With hybrid DFT (HSE06), we obtain for LuSeO3F (space group P-1) (-0.5% biaxial strain in the (001) plane) a volume of 16.1 Å³ per atom.
With hybrid DFT (HSE06), we obtain for MnRh$_2$WO$_8$ (space group Cmmm) (-3.6% biaxial strain in the (100) plane, other dimensions held) a magnetic moment of 0.25 μB per atom.
Calculations on ZnHgSSe (space group P3m1) with MACE-MPA-0+D3(BJ) (machine-learned potential) yield a volume of 24.3 Å³ per atom.
Calculations on ZnHg$_2$SSe$_2$ (space group P3m1) (at 6 GPa) with hybrid DFT (HSE06) yield a calculated band gap of 0.00 eV.